Calculated properties

compound	symmetry	system	theory	remark	substitutional energy [eV]
cadmium mercury zinc selenide (CdHgZn2Se4)	No. 1	Ga-on-Zn substitution (Ga_Zn) (site 2 of 2), substitution level 1/8	MACE-MPA-0 (machine-learned potential)	-	0.59
Cd2HgSeTe2	C2	Sb substituting for Te, 1 in 8	optPBE-vdW	doubtful: it includes the strain energy of another functional's geometry	1.10